First-principles data

ordered Hf0.5Zr0.5O2 (Pc), Sr(Hf)–v(O) complex, polar orthorhombic phase, Hf and Zr in alternate (001) planes, charge +1, spin 1/2, on the O site with 2 Hf and 1 Zr at a mean 2.11 Å, about C1 symmetry, nucleus: Zr with 7 O at 2.06 to 2.29 Å, 2.09 Å from the atom with the most spin / HSE06 (remark: this charge is never the stable one) / quadrupole interaction constant eQV_zz/h for zirconium-91 28.4 MHz / EFG asymmetry parameter η 0.70 / Voronoi atomic spin population ρ -0.015 electrons / net s-electron spin within the atom's projector augmented-wave sphere -0.003 electrons / p-projected spin magnetization within the atom's PAW sphere -0.001 electrons / Nd↑ − Nd↓ in the atom's PAW sphere -0.011 electrons
monoclinic ZrO2 (P2_1/c), Mg(Zr)–Si(Zr) complex, charge -1, spin 1/2, about C1 symmetry, nucleus: Zr with 7 O at 2.09 to 2.19 Å, 2.09 Å from the atom with the most spin / PBEsol on HSE06 geometries (remark: this charge is never the stable one) / quadrupole interaction constant eQV_zz/h for zirconium-91 -31.7 MHz / Voronoi atomic spin population ρ -0.018 electrons